Task: estimate the rMS-RPBEl result for the (10-10) surface of Sc6IrSb2 in P-62m (13.2 Å film) (remark: doubtful: it includes the strain energy of another functional's geometry).
Answer: E_surf 0.97 J/m2

Task: estimate the DFT (r2SCAN) result for monoclinic TiWO3(100) surface in C2/m (t_film = 5.2 Å).
Answer: E_surf 1.35 J/m2

Task: estimate the PET-OMat-S (machine-learned potential) result for orthorhombic CsKAgSb(110) surface in Ama2 (t_film = 10.2 Å).
Answer: E_surf 0.31 J/m2

Q: What does hybrid DFT (HSE06) give for monoclinic Y2LuScO6(010) surface in P21/c (t_film = 10.9 Å)?
A: The E_surf is 1.40 J/m2.